DFT results

At the transition-state theory on ωB97M-V//r2SCAN+rVV10 level, the reaction Ru(tmm)(CO)3 → Ru(tmm)(CO)2* + CO (Ru(tmm)(CO)3 = tricarbonyl(trimethylenemethane)ruthenium) at a full inhibitor layer of CF3COOH (bound by CF3COOH + OH* → C2O2F3* + H2O; 3.4 per nm²) on OH-terminated amorphous SiO2 (4.1 OH nm⁻²) (1.45 nm² supercell, gas pressure 10 Pa) (remark: not checked against measurements; an unconfirmed saddle; one patch of a glass that a learned potential made; the separated products may be too high; the slab has a lower form; with estimated vibrations) shows a base-10 logarithm of the per-site net rate in s⁻¹ at 150 °C, assuming no competing reactions of -18.5, a base-10 logarithm of the per-site net rate in s⁻¹ at 250 °C, assuming no competing reactions of -15.3 and a base-10 logarithm of the per-site net rate in s⁻¹ at 350 °C, assuming no competing reactions of -13.1.